BaO$_{3}$W (Pm-3m, #221) by SCAN → density of states within about 0.2 eV of the Fermi level 0.331 states/eV per atom
AlAsIn$_{4}$Sb$_{4}$ (R3m, #160) by HSE → formation energy -0.2 eV/atom